Q: What does r2SCAN+rVV10 give for the band of the symmetric N-H stretch of NH2 bonded to Si (2 modes per cell) at the reacting site after the step N-H* + HfCl4 → N-HfCl3* + HCl on α-cristobalite SiO2(101) with 4.9 NH2 per nm² (1.6 nm² cell) (remark: one of several forms of this termination; the product may have lower forms)?
A: The average length of the stretching bonds is 1.014 angstrom and the interatomic force constant along the bond axis, from the Cartesian Hessian is 41.0 eV/Å².